DFT results

| Formula | Symmetry | Method | Mean layer spacing [Å] |
|---|---|---|---|
| Au2SbF8 | C2/m | rev-vdW-DF2 | 3.886 |